DFT results

tetragonal samarium platinum silicide SmPtSi (space group I4₁md) | r²SCAN | states at Fermi level with spin-orbit coupling: 0.59 per eV per atom
monoclinic scandium vanadium tin carbide Sc₄V₂Sn₃C₃ (space group C2/c) | r²SCAN | states at Fermi level with spin-orbit coupling: 0.41 per eV per atom
tetragonal La₂CoGa₄Sn₂ intermetallic (space group I4/mmm) | r²SCAN | states at Fermi level with spin-orbit coupling: 0.39 per eV per atom
hexagonal SrMn₂Pt₃ intermetallic (space group P6/mmm) | r²SCAN | states at Fermi level with spin-orbit coupling: 0.51 per eV per atom
Ni3Pd2AuSe8 (space group R3m) | r²SCAN | states at Fermi level with spin-orbit coupling: 0.44 per eV per atom
monoclinic TiAsTe₄ (space group C2/m) | r²SCAN+rVV10 | states at Fermi level with spin-orbit coupling: 0.44 per eV per atom
orthorhombic YScIr₂ intermetallic (space group Cmmm) | r²SCAN | states at Fermi level with spin-orbit coupling: 0.29 per eV per atom | cohesive energy with spin-orbit coupling: 6.12 eV/atom
orthorhombic yttrium bismuth tungsten oxide YBi₂WO₈ (space group Cmmm) | r²SCAN | states at Fermi level with spin-orbit coupling: 0.29 per eV per atom